Calculated properties

| compound | symmetry | case | theory | remark | enthalpy of formation [eV atom⁻¹] |
|---|---|---|---|---|---|
| rhombohedral barium bismuthate | - | - | GGA-PBEsol | - | -1.94 |
| Pd₄PtTe | C2/m | - | GGA-PBEsol | - | -0.17 |
| La2Pt2SiGe3 | Amm2 | - | GGA-PBEsol | - | -0.98 |
| InB₃N₄ | P3m1 | - | GGA-PBEsol | - | -0.38 |
| Co₂Pd₂Ni₅ | C2/m | - | HSE | doubtful: it includes the strain energy of another functional's geometry | -0.12 |
| HfZrNbVN₄ | P1 | - | HSE | - | -1.46 |
| Ca₃Co₄Ga₂ | C2/m | - | PET-OMat-S (machine-learned potential) | - | -0.17 |
| Li₅Sc₃ | Cmmm | - | GGA-PBEsol | - | 0.23 |
| HfTaSnSe₆ | Cm | free-standing 2D crystal, 1 layer | PET-OMAD-S (machine-learned potential) | doubtful: it includes the strain energy of another functional's geometry | -0.78 |
| Sr4CaCdAl14 | I-42m | - | SevenNet-0 (machine-learned potential) | - | -0.21 |
| LaNi₂In | R3̄m | - | BLYP | doubtful: it includes the strain energy of another functional's geometry | -0.29 |
| Y₂PtAg | P4/mmm | - | GGA-PBEsol | - | -0.77 |